Within DFT-PBEsol, Cs2VPbCl6 (Fm-3m, #225) (using the Cs2VPbBr6 cell parameters) is found to have a calculated E_gap of 0.6 eV.